DFT results

DFT-r2SCAN predicts that Al1 B2 Ga1 O6 (space group No. 9) has a shear modulus of 38 GPa and a Young's modulus of 96 GPa.
DFT-r2SCAN predicts that Cu2 S2 Se2 Si1 Zn1 (space group No. 5) has a bulk modulus of 80 GPa.
DFT-r2SCAN gives the (110) surface of Li2Ta5Os3Ir3Al2Sn3 (space group C2) (remark: may be polar) a surface energy of 2.1 J/m².
DFT-r2SCAN gives PbBe4TiO7 (lead beryllium titanium oxide) (space group No. 186) a formation energy of -2.8 eV per atom.
QSGW with the vertex gives Ca2CdO3 (space group C2/m) a band gap by QSGW with the vertex of 5.29 eV and a least direct gap by QSGW with the vertex of 5.58 eV.
DFT-HSE06 gives Al2 Cu1 F2 Li3 O4 (space group No. 166) a theoretical least direct gap of 4.16 eV.
DFT-r2SCAN gives KCo4Ga6 (space group Cmmm) a net magnetic moment of 0.0 μB per atom.
r²SCAN+rVV10 gives KGa2AsS2 (space group P-4m2) a density of 3.85 g/cm³, an energy above competing phases of 77 meV/atom and a cohesive energy of 3.60 eV/atom.